Calculations on Li2Sb2Se3S [Pm] with PET-OMat-S (machine-learned potential) (remark: doubtful: the cell and its end members may not have kept one structure) yield a LiSbS2–LiSbSe2 mixing energy (P21/m endmembers as reference) of 11.39 meV per atom.

Calculations on LiSbSeS [Pm] with r2SCAN (remark: doubtful: the cell and its end members may not have kept one structure) yield a LiSbS2–LiSbSe2 mixing energy (P21/m endmembers as reference) of 9.282 meV per atom.